Mg2ZnO3 (C2/m), ε_biax = -3% in the (001) plane; PBEsol; volume: 9 Å³/atom
TaAs (I41md), ε_biax = +1.6% in the (001) plane; r2SCAN; energy relative to the unstrained cell: 9.027 meV/atom; mean in-plane stress, positive in tension: 5.143 GPa
moissanite-6H (SiC), +2% (0001) biaxial strain, out-of-plane dimension fixed; MACE-MPA-0 (machine-learned potential); energy relative to the unstrained cell: 15.07 meV/atom; mean in-plane stress, positive in tension: 11.00 GPa
YIn2N3 (P-3m1); revPBE; bulk modulus: 144 GPa
GeF2 (Fm-3m); LDA (remark: doubtful: it includes the strain energy of another functional's geometry); energy of formation: -2.1 eV/atom; vs experiment: GeF2 (P212121): formation enthalpy -157.35 kcal/mol, or -2.2745 eV/atom (298 K)
GaSn11 (Cm), ε_biax = -2.4% in the (001) plane; PBE+D3(BJ); calculated band gap: 0.0 eV
hexagonal WO3 (P6/mmm); PBEsol (remark: doubtful: it includes the strain energy of another functional's geometry); energy of formation: -2.2 eV/atom; vs experiment: WO3 (yellow, P21/c): formation enthalpy -840 kJ/mol, or -2.18 eV/atom (298 K)
Ga4AlP5 (R3m), +4.5% shear strain between [11-20] and [1-100]; r2SCAN; hole mass (harmonic mean over directions): 0.261 m_e; energy relative to the unstrained cell: 7.898 meV/atom; shear stress: 2.774 GPa
MnHgTe2 (P-4m2); MACE-MPA-0 (machine-learned potential) (remark: not the ground state); energy of formation: -0.2 eV/atom
In3GaP2As2 (Cm); MACE-MPA-0 (machine-learned potential); volume: 27 Å³/atom
CaGa2P2 (P63/mmc); PET-OMAD-S (machine-learned potential); volume: 21 Å³/atom
Co3Pt2Pd3 (P4mm); PBEsol; volume: 13 Å³/atom
NbMoS4 (R3m); LAK (remark: doubtful: it includes the strain energy of another functional's geometry); energy of formation: -1.0 eV/atom
Sn4S3Se5 (Cm); PBEsol+D3; hole mass (harmonic mean over directions): 0.802 m_e
ordered KBr0.5I0.5 (P4/mmm); PBEsol; calculated smallest direct gap: 4.007 eV
SnPtS4 (C2/m); LDA; volume: 20 Å³/atom